Relaxed structures from a DFT study of SiF4 adsorbed on hydroxylated bixbyite In2O3(111), with 3.4 bridging OH per nm²

They can include metastable forms and reference structures, such as a clean host or a free molecule. Learned potentials proposed many of the starting structures, and made any amorphous part.

A slab (F4H12In48O78Si), relaxed in r2SCAN+rVV10 with the first 49 atoms held:
143
Lattice="14.3236 0 0 -7.1618 12.4046 0 0 0 28" pbc="T T F"
H 4.276 0.312 5.001
H 11.913 3.546 5
H 5.291 8.563 5
H 0.086 6.326 5.257
H -1.729 9.163 5.256
H 1.632 9.319 5.257
O 4.125 0.157 5.938
O 12.12 3.493 5.937
O 5.232 8.755 5.94
O -0.043 6.332 6.211
O 1.694 9.202 6.211
O -1.659 9.272 6.21
O 3.449 5.996 6.622
O -3.696 6.417 6.621
O 0.241 12.394 6.621
O 8.838 3.029 6.812
O 5.363 3.233 6.812
O 7.277 6.14 6.812
O 10.528 0.131 6.859
O 2.008 3.218 6.858
O 8.942 9.053 6.859
In -1.904 5.331 7.169
In 3.492 8.091 7.17
In -1.595 11.385 7.169
In 3.666 1.933 7.328
In 7.031 1.986 7.265
In 10.812 2.209 7.328
In 9.084 5.096 7.264
In 5.364 5.319 7.264
In 7 8.26 7.328
In -0.003 8.269 7.389
In 1.7 5.216 7.525
In -3.497 8.32 7.525
In 1.79 11.269 7.525
In 0.347 2.245 7.673
In -5.394 10.978 7.673
In 5.04 11.583 7.672
O 1.87 0.644 7.817
O 12.826 1.298 7.816
O 6.782 10.46 7.818
O -0.257 4.351 8.133
O 3.517 10.007 8.134
O -3.268 10.448 8.133
O 5.279 0.783 8.196
O 11.002 4.181 8.196
O 5.197 7.437 8.195
O -1.653 7.294 8.305
O 1.667 7.327 8.305
O -0.021 10.185 8.306
O 7.334 2.202 9.347
O 5.482 4.928 9.319
O 8.726 5.177 9.341
O 3.48 2.36 9.505
O 7.469 8.205 9.53
O 10.537 1.826 9.557
O 1.94 4.893 9.677
O -3.882 8.279 9.703
O 1.949 11.652 9.703
O 0.296 2.037 9.831
O -5.566 11.135 9.838
O 5.244 11.649 9.841
In 2.049 0.878 10.131
In 12.553 1.357 10.126
In 5.408 1.288 10.197
In 10.497 4.029 10.21
In 5.596 7.06 10.198
In 6.882 10.188 10.158
In 0.003 4.161 10.306
In -3.565 10.332 10.324
In 3.553 10.317 10.323
In 7.171 4.102 10.377
In 3.82 4.234 10.432
In 0.225 10.502 10.4
In 1.786 6.948 10.463
In 8.923 6.972 10.477
In -2.043 7.404 10.484
In 8.766 1.171 10.562
O -0.294 6.256 10.765
O -1.928 3.389 10.931
O 5.193 9.036 10.914
O 1.792 9.092 10.879
O -1.577 9.564 10.887
O -3.287 12.399 10.892
O 10.833 5.912 11.125
O 3.785 6.425 11.068
O 6.884 0.032 11.153
O 5.598 3.026 11.374
O 8.899 3.241 11.414
O 7.022 6.01 11.377
O 1.614 1.008 12.273
O 12.7 0.958 12.253
O 7.159 10.496 12.307
O 3.33 4.084 12.436
O -3.957 10.203 12.444
O 0.275 3.963 12.472
O 9.038 7.459 12.494
O 3.627 10.662 12.474
O 9.051 0.717 12.68
O 1.557 6.933 12.689
O -1.852 7.592 12.751
In -0.298 6.068 12.98
In -3.786 12.386 13.047
In -1.661 3.09 13.089
In 2.129 9.03 13.071
In 5.386 9.398 13.086
In 0.008 0.007 13.217
In -1.912 9.637 13.156
In 7.087 0.127 13.339
In 10.968 0.197 13.295
In 3.529 6.053 13.291
In -3.63 6.341 13.321
In 5.185 3.204 13.444
O 0.35 10.189 13.411
In 1.882 2.974 13.465
In 8.961 2.961 13.508
In 7.303 6.282 13.457
In 8.747 9.297 13.456
O -1.957 11.686 13.602
O 3.88 8.088 13.692
O -1.964 5.065 13.787
O 7.011 2.215 13.896
O 8.994 5.048 13.901
O 5.486 5.25 13.873
O 3.631 1.872 14.032
O 10.916 2.243 13.966
O 6.943 8.304 14.037
O 0.011 1.959 14.384
O -5.523 11.431 14.395
O 5.441 11.523 14.385
O 2.17 4.825 14.646
O -3.939 8.262 14.584
F 0.877 8.383 14.965
F 2.225 10.334 14.985
Si 0.524 10.043 15.237
H -0.139 1.971 15.336
F -1.163 9.639 15.289
H 5.411 11.426 15.343
H -5.431 11.573 15.343
O 0.314 11.793 15.347
H -3.74 8.314 15.524
H 2.18 4.913 15.603
H -0.285 12.077 16.042
F 0.656 9.892 16.846

A slab (F4H12In48O78Si), relaxed in r2SCAN+rVV10 with the first 49 atoms held:
143
Lattice="14.3236 0 0 -7.1618 12.4046 0 0 0 28" pbc="T T F"
H 4.276 0.312 5.001
H 11.913 3.546 5
H 5.291 8.563 5
H 0.086 6.326 5.257
H -1.729 9.163 5.256
H 1.632 9.319 5.257
O 4.125 0.157 5.938
O 12.12 3.493 5.937
O 5.232 8.755 5.94
O -0.043 6.332 6.211
O 1.694 9.202 6.211
O -1.659 9.272 6.21
O 3.449 5.996 6.622
O -3.696 6.417 6.621
O 0.241 12.394 6.621
O 8.838 3.029 6.812
O 5.363 3.233 6.812
O 7.277 6.14 6.812
O 10.528 0.131 6.859
O 2.008 3.218 6.858
O 8.942 9.053 6.859
In -1.904 5.331 7.169
In 3.492 8.091 7.17
In -1.595 11.385 7.169
In 3.666 1.933 7.328
In 7.031 1.986 7.265
In 10.812 2.209 7.328
In 9.084 5.096 7.264
In 5.364 5.319 7.264
In 7 8.26 7.328
In -0.003 8.269 7.389
In 1.7 5.216 7.525
In -3.497 8.32 7.525
In 1.79 11.269 7.525
In 0.347 2.245 7.673
In -5.394 10.978 7.673
In 5.04 11.583 7.672
O 1.87 0.644 7.817
O 12.826 1.298 7.816
O 6.782 10.46 7.818
O -0.257 4.351 8.133
O 3.517 10.007 8.134
O -3.268 10.448 8.133
O 5.279 0.783 8.196
O 11.002 4.181 8.196
O 5.197 7.437 8.195
O -1.653 7.294 8.305
O 1.667 7.327 8.305
O -0.021 10.185 8.306
O 7.325 2.233 9.333
O 5.447 4.945 9.322
O 8.719 5.203 9.328
O 10.546 1.849 9.535
O 3.474 2.336 9.519
O 7.45 8.215 9.521
O 1.945 4.881 9.68
O -3.906 8.276 9.687
O 1.966 11.651 9.705
O 0.281 2.015 9.849
O -5.56 11.134 9.847
O 5.26 11.646 9.853
In 2.058 0.867 10.167
In 5.427 1.275 10.21
In 12.527 1.342 10.166
In 10.497 4.047 10.213
In 5.561 7.061 10.203
In 6.887 10.18 10.17
In 0.006 4.142 10.297
In -3.582 10.328 10.312
In 3.572 10.315 10.3
In 7.157 4.13 10.36
In 8.77 1.204 10.502
In 3.816 4.21 10.455
In 1.787 6.921 10.453
In 8.9 6.984 10.461
In -2.059 7.391 10.453
In 0.269 10.487 10.46
O -0.294 6.251 10.765
O 1.884 9.018 10.769
O -1.604 9.53 10.777
O 5.193 9.026 10.938
O -3.252 12.377 10.946
O -1.927 3.379 10.95
O 10.841 5.929 11.126
O 3.761 6.415 11.131
O 6.915 0.06 11.159
O 5.581 3.048 11.351
O 8.879 3.335 11.398
O 6.995 6.03 11.368
O 1.633 0.952 12.292
O 12.572 0.951 12.342
O 7.151 10.485 12.317
O 9.186 0.946 12.542
O 0.31 3.968 12.458
O 3.316 4.059 12.458
O 9.02 7.484 12.46
O -3.894 10.188 12.483
O 3.596 10.624 12.465
O 1.487 6.977 12.799
O -1.865 7.61 12.803
O 0.367 10.201 12.801
In -0.347 6.035 12.947
In 2.096 9.069 12.957
In -1.78 9.673 12.96
In -1.579 3.049 13.079
In 5.357 9.383 13.105
In -3.689 12.323 13.11
In 7.142 12.398 13.216
In 3.495 6.042 13.33
In 10.647 6.333 13.322
In 5.178 3.156 13.428
In 7.274 6.284 13.444
In 0.16 12.386 13.352
In 10.825 0.079 13.464
In 1.893 2.917 13.477
In 8.812 2.968 13.492
In 8.748 9.287 13.475
O -2.005 5.02 13.729
O 6.94 2.065 13.813
O 3.779 8.129 13.77
O -1.799 11.587 13.773
O 8.949 5.045 13.865
O 5.465 5.223 13.866
O 3.648 1.812 14.033
O 6.909 8.29 14.034
O 10.985 2.347 14.199
O 0.061 1.925 14.329
O -5.517 11.389 14.397
O 5.424 11.474 14.408
O 2.181 4.777 14.681
O -4.107 8.104 14.685
O 1.937 11.837 14.68
H -0.309 2.021 15.224
H 5.435 11.429 15.372
H -5.452 11.513 15.351
H 2.275 4.787 15.638
H -4.188 7.966 15.634
H 1.936 12.176 15.583
F 9.147 2.46 15.668
Si 10.874 2.466 15.87
F 12.539 2.465 16.083
F 10.758 1.027 16.599
F 10.743 3.827 16.684
